Computed values

Q: What does LDA give for HgMg4O5 (I4/m)?
A: The formation energy from the elements is -2.57 eV/atom.

Task: estimate the LDA result for HgPb3Se4 (P-43m).
Answer: formation energy from the elements -0.16 eV/atom